Task: estimate the DFT (r2SCAN) result for a (131)-oriented V3C surface (Cmcm).
Answer: specific surface energy 3.0 J/m^2

Task: estimate the DFT (r2SCAN) result for a (11-20)-oriented BaMgGeO4 surface (P63) (remark: perhaps lowered by a distortion).
Answer: specific surface energy 1.1 J/m^2

Q: What does r2SCAN+rVV10 give for the (10-3) surface of CdBe4Te5 (C2)?
A: The specific surface energy is 0.5 J/m^2.

Task: estimate the r2SCAN+rVV10 result for a (100)-oriented LiMg3IrPtGa2 surface (P-4m2).
Answer: specific surface energy 1.2 J/m^2

Q: What does DFT (r2SCAN) give for a (011)-oriented Li2BeSiSe4 surface (Pc)?
A: The specific surface energy is 0.3 J/m^2.

Q: What does DFT (r2SCAN) give for a (110)-oriented Nb6CuTe surface (Pm-3)?
A: The specific surface energy is 1.9 J/m^2.

Task: estimate the DFT (r2SCAN) result for a (101)-oriented BiNb7Mo4O32 surface (P1) (remark: may be polar).
Answer: specific surface energy 0.7 J/m^2

Q: What does DFT (r2SCAN) give for a (001)-oriented CsSc4N2Te3 surface (P4/mmm)?
A: The specific surface energy is 0.3 J/m^2.

Q: What does DFT (r2SCAN) give for the (001) surface of Mn2C (I41/amd)?
A: The specific surface energy is 1.5 J/m^2.

Task: estimate the r2SCAN+rVV10 result for a (010) slab of silicon ditelluride (SiTe2) (Ibam).
Answer: specific surface energy 0.2 J/m^2

Task: estimate the DFT (r2SCAN) result for a (211) slab of zirconium diarsenide (ZrAs2) (I4/mcm).
Answer: specific surface energy 1.3 J/m^2

Task: estimate the DFT (r2SCAN) result for a (211)-oriented Cu17SiP9 surface (I-4m2).
Answer: specific surface energy 0.9 J/m^2

Task: estimate the r2SCAN+rVV10 result for a (011)-oriented CuAsTe surface (Pnma).
Answer: specific surface energy 0.5 J/m^2

Task: estimate the DFT (r2SCAN) result for a (001)-oriented Y2ThNi2 surface (Immm) (without spin polarization).
Answer: specific surface energy 1.1 J/m^2

Task: estimate the DFT (r2SCAN) result for a (20-3)-oriented TiGeSi10N16 surface (Pm) (remark: may be polar).
Answer: specific surface energy 2.3 J/m^2

Q: What does DFT (r2SCAN) give for a (20-21)-oriented NaPt3AgB surface (P6/mmm)?
A: The specific surface energy is 1.4 J/m^2.

Q: What does DFT (r2SCAN) give for the (010) surface of Sc7ZrV7O29(CO3) (Cm)?
A: The specific surface energy is 0.6 J/m^2.

Q: What does DFT (r2SCAN) give for a (-3122)-oriented AgAu6Sc7O14 surface (P-1)?
A: The specific surface energy is 0.8 J/m^2.

Task: estimate the DFT (r2SCAN) result for a (001)-oriented MnGa3Nb11WO36 surface (P1) (remark: may be polar).
Answer: specific surface energy 0.7 J/m^2

Task: estimate the DFT (r2SCAN) result for a (103)-oriented Pt3Sn5Ge surface (I-4m2).
Answer: specific surface energy 0.6 J/m^2

Q: What does r2SCAN+rVV10 give for the (100) surface of half-Heusler TiCoSb (F-43m) (no spin)?
A: The specific surface energy is 2.4 J/m^2.

Q: What does DFT (r2SCAN) give for a (100)-oriented Ti3ON3 surface (I-43m)?
A: The specific surface energy is 1.1 J/m^2.

Q: What does DFT (r2SCAN) give for the (201) surface of L10 FePt (P4/mmm)?
A: The specific surface energy is 2.2 J/m^2.

Q: What does DFT (r2SCAN) give for a (0001)-oriented Zr8Ru2N5 surface (P-3m1)?
A: The specific surface energy is 1.8 J/m^2.

Q: What does DFT (r2SCAN) give for the (1-21) surface of Ba2Sr3O(O2)4 (P1)?
A: The specific surface energy is 0.4 J/m^2.

Task: estimate the DFT (r2SCAN) result for the (0001) surface of Hf9Ta7N24 (R3).
Answer: specific surface energy 1.4 J/m^2

Q: What does r2SCAN+rVV10 give for a (110)-oriented orthorhombic germanium disulfide surface?
A: The specific surface energy is 0.4 J/m^2.

Q: What does DFT (r2SCAN) give for the (110) surface of CuMg23Cd7InO32 (Cm)?
A: The specific surface energy is 1.2 J/m^2.

Q: What does DFT (r2SCAN) give for the (100) surface of Ca4AuSb2 (I-42d)?
A: The specific surface energy is 0.6 J/m^2.

Q: What does DFT (r2SCAN) give for a (11-20)-oriented Zn8Al8BiAs7S8 surface (R3m)?
A: The specific surface energy is 0.6 J/m^2.

Task: estimate the DFT (r2SCAN) result for the (10-12) surface of LaPdSb (P63mc).
Answer: specific surface energy 0.9 J/m^2

Task: estimate the DFT (r2SCAN) result for the (010) surface of Sc7TiV7O28(CO4) (Fmm2).
Answer: specific surface energy 0.7 J/m^2